First-principles data

Ag2Hg2GeO5 (space group I41/amd) by r2SCAN+rVV10 → net moment 0.00 μB/atom
Sm2CrCo3Si4 (space group P-4m2) by r²SCAN (remark: 4f moments left out; the magnetic order is undecided) → net moment 0.26 μB/atom